Computed values

monoclinic O2Zr in P21/c, (Y_Zr + F_O) complex, charge +1, spin 1/2, on the O site with 3 Zr at a mean 2.09 Å, about C1 symmetry, nucleus: Y with 6 O at 2.17 to 2.40 Å and 1 F at 2.23 Å, part of the defect, 2.4 Å from the atom with the most spin / r2SCAN on HSE06 geometries (remark: the isotropic part lacks core polarization) / isotropic ⁸⁹Y hyperfine coupling a 2.03 MHz / axial ⁸⁹Y hyperfine coupling b (A∥ = a + 2b) -0.69 MHz
cubic O3Y2, (Ca_Y + Al_Y) complex, charge 0, spin 1/2, on the Y site with 6 O at a mean 2.28 Å and the Y site with 6 O at a mean 2.28 Å, about C1 symmetry, nucleus: Y with 6 O at 2.24 to 2.35 Å, 5.0 Å from the atom with the most spin / DD-PBE0 on HSE06 geometries (remark: a lower, rearranged state exists; the isotropic part lacks core polarization) / isotropic ⁸⁹Y hyperfine coupling a -0.60 MHz / axial ⁸⁹Y hyperfine coupling b (A∥ = a + 2b) -0.39 MHz
hexagonal GeO2, (H_i + Y_Ge) complex, charge +1, spin 1/2, about C1 symmetry, nucleus: Y with 7 O at 2.01 to 3.03 Å, part of the defect, 3.03 Å from the atom with the most spin / DD-PBE0 on HSE06 geometries (remark: a lower, rearranged state exists; the isotropic part lacks core polarization) / isotropic ⁸⁹Y hyperfine coupling a 0.50 MHz / axial ⁸⁹Y hyperfine coupling b (A∥ = a + 2b) -0.07 MHz
monoclinic HfO2 in P21/c, Si on Hf's site next to Y on Hf's site, charge 0, spin 1/2, about C1 symmetry, nucleus: Y with 7 O at 2.14 to 2.77 Å, part of the defect, 4.58 Å from the atom with the most spin / HSE (remark: a lower, rearranged state exists; the isotropic part lacks core polarization) / isotropic ⁸⁹Y hyperfine coupling a -2.76 MHz / axial ⁸⁹Y hyperfine coupling b (A∥ = a + 2b) -0.75 MHz